First-principles data

According to HSEsol, NbS4 [C2/m] (no spin) has a calculated direct gap E_g^dir of 1.64 eV and a density of 2.92 g cm⁻³. As measured, NbS4 (amorphous) has a density of 3.38 g/cm³ (mechanochemically prepared powder, gas pycnometry).

According to r2SCAN meta-GGA, LaPtSb [P63mc] has a formation energy of -1.3 eV per atom.

At the r2SCAN meta-GGA level, Sc3ReC4 [Immm] shows a net magnetization of 0.0 μB/atom.

At the r2SCAN+rVV10 level, RbLiMn2P2 [P4mm] shows an atomic volume of 22 Å³/atom.

According to r2SCAN meta-GGA, SrTaF7 [P21/m] has a calculated electronic band gap of 6.3 eV.

At the HSEsol level, RbAlS2 [C2/c] shows an atomic volume of 28 Å³/atom.

According to rev-vdW-DF2, LaGe2SbSe6 [R3] has an atomic volume of 28 Å³/atom.

According to r2SCAN meta-GGA, RbPtCrF6 [F-43m] has a density of 5.27 g cm⁻³ and an atomisation energy per atom of 4.03 eV per atom.

According to HSE06 hybrid DFT, AlSeCl7 [R3m] has a calculated electronic band gap of 3.7 eV.

According to r2SCAN meta-GGA, Np4Se7S3 [Pm] has an atomic volume of 23 Å³/atom.

According to r2SCAN+U, LuFe4Hf3O12 [Cmcm] has a net magnetization of 0.0 μB/atom.

According to GGA-PBE, Be2Ti2O5 [C2/m] has a formation energy of -2.8 eV per atom.

According to GGA-PBE, BaSrEr2Se3S2 [Cmc21] has a formation energy of -2.0 eV per atom.

At the r2SCAN+U level, Li4Co3CrO8 [P-3m1] shows a site magnetic moment (max.) of 2.37 Bohr magnetons, a magnetisation μ_0M of 0.00 T and an energy by which FM order is favored over the best competing order of -113 meV per magnetic atom.

At the r2SCAN+rVV10 level, CaEu2H6 [P-62m] shows an atomic volume of 13 Å³/atom.

According to r2SCAN meta-GGA, Hg2SnF6 [R-3] has a density of 7.00 g cm⁻³, an energy above the convex hull of competing phases of 67 meV atom⁻¹ and an atomisation energy per atom of 3.11 eV per atom.